First-principles data

formula, system, functional, remark, ⁶⁷Zn NMR quadrupolar coupling parameter C_Q [MHz]
melt-quenched amorphous InGaZnO4 (quench rate 270 K/ps), "Zn atom (bonded to 4 O at 1.92 to 2.02 Å) (the lower in coupling of 2 such), defect-free, quenched sample 1", r2SCAN with semicore states, such values missed their lab check; a learned potential made the glass, -22.2